First-principles data

[r²SCAN] AuCu2Hf3Zn3 (#189): density of states within about 0.2 eV of the Fermi level = 0.532 states/eV per atom
[r²SCAN] C3Hf6N2O (#12), (100) facet, 20.5 Å film: density of states within about 0.2 eV of the Fermi level = 0.244 states/eV per atom